First-principles data

With GGA-PBEsol, we obtain for Rh at the Σ5 (210)[001] symmetric tilt grain boundary in bcc Mo (one solute atom per 0.89 nm²) (remark: the same calculation in r2SCAN missed its lab check) an E_seg at the most favorable segregation site, relative to a substitutional site in bulk Mo (negative if bound) of -1.13 eV.